{"formula": "zero-bias MIM junction of FE Hf0.5Zr0.5O2(001) (Pca2_1) with W(110) on both sides", "case": "8 cation planes thick, ordered alloy, bcc W strained to fit the film, abrupt single-domain model, polarization counted from cubic fluorite, with 1/2 N added for each outermost cation at its top interface, at the top electrode", "xc": "PBEsol with a finer k-mesh on r²SCAN+rVV10 geometries", "remark": "the same calculation in r2SCAN+rVV10 missed its lab check; includes any change in the interface's bonding", "n-type SBH difference between polarization states (away from minus toward the electrode) [eV]": -0.23}
{"formula": "rutile magnesium fluoride", "sg": "P42/mnm, tetragonal", "case": "Br_F", "xc": "r²SCAN", "net atomic charge of Br from Bader analysis, defect charge state +4 [e]": 1.60, "net atomic charge of Br from Bader analysis, defect charge state +3 [e]": 1.03, "net atomic charge of Br from Bader analysis, defect charge state +2 [e]": 0.47, "net atomic charge of Br from Bader analysis, defect charge state +1 [e]": -0.09, "net atomic charge of Br from Bader analysis, defect charge state 0 [e]": -0.78}
{"formula": "HfC (hafnium carbide)", "sg": "Fm-3m, cubic", "case": "Rh_C", "xc": "r²SCAN", "remark": "not checked against measurements", "Rh impurity formation energy, referenced to bulk Rh and diamond [eV]": 4.91}
{"formula": "cubic yttrium oxide", "sg": "Ia-3, cubic", "case": "Sb_Y, on Y bonded to 6 O at 2.28 Å on average, magnetization 0 μB per cell at charge 0 and 1 μB per cell at charge -1, not the lowest-energy form at charge 0", "xc": "HSE06", "remark": "one charge is never the lowest (negative U); from an extrapolated curve; such values missed their lab check", "relaxation energy in charge state -1, from the equilibrium geometry of charge state 0 [eV]": 2.10}
{"formula": "rutile SnO2", "sg": "P42/mnm", "case": "Bi on Sn's site, net spin 1 μB at charge 0 and 0 μB at charge -1", "xc": "DD-r²SCAN", "remark": "such values missed their lab check", "Eem for electron capture at q = 0 (vertical, if radiative) [eV]": 0.10, "vertical photoionization energy for electron emission from charge state -1 [eV]": 1.78, "Eem^vert (h⁺ capture, initial q = -1) [eV]": 2.21, "vertical photoionisation energy for hole release from charge state 0 [eV]": 3.89}
{"formula": "bare alpha-Al2O3 (0001)", "case": "surface Al atom (bonded to 5 O; 0.7 Å below the adsorbate-free surface's top heavy atom) beside reacted SiCl2 (split into Si (on O) and 2 × Cl (on Al)), coverage 0.73 × 10¹⁴ cm⁻²", "xc": "r²SCAN+rVV10", "remark": "other products may be lower", "d_min(Al–O) [Å]": 1.71, "largest bonded Al–O distance [Å]": 2.11}
{"formula": "elementary step HCOOH* ⟶ COOH* + H* on a Rh(211) surface precovered with hexafluoroacetylacetonate at 1.7 nm⁻²", "case": "1.78 nm² cell, hfac: hexafluoroacetylacetonate", "xc": "harmonic transition-state theory on rev-vdW-DF2", "remark": "this method missed its lab check on clean surfaces' barriers; the layer has a lower arrangement that the search missed; the search may have missed a lower arrangement of the layer; the saddle is mainly another motion than the bond's breaking", "log10 of the forward rate coefficient in s⁻¹ at 200 °C": 8.3, "log10 of the forward rate coefficient in s⁻¹ at 300 °C": 9.1, "log10 of the forward rate coefficient in s⁻¹ at 400 °C": 9.7, "base-10 logarithm of the per-site reverse rate constant in s⁻¹ at 300 °C and unit coverages": 2.7}
{"formula": "aminated (001)-oriented monoclinic HfO2 with surface densities of 3.8 nm⁻² for bridging NH2 and 3.8 nm⁻² for bridging OH", "case": "surface N atom (bonded to 2 H, and to C of the adsorbate; 2.0 Å above the adsorbate-free surface's top heavy atom) beside reacted CO2 (turned into CH2NO2 (with NH2 from the slab, on Hf)), coverage 0.95 × 10¹⁴ cm⁻²", "xc": "r²SCAN+rVV10", "remark": "the surface is metastable, as it has a lower form; other products may be lower", "d_min(N–H) [Å]": 1.00, "largest bonded N–H distance [Å]": 1.01, "N(surface)-C(adsorbate) bond distance [Å]": 1.34}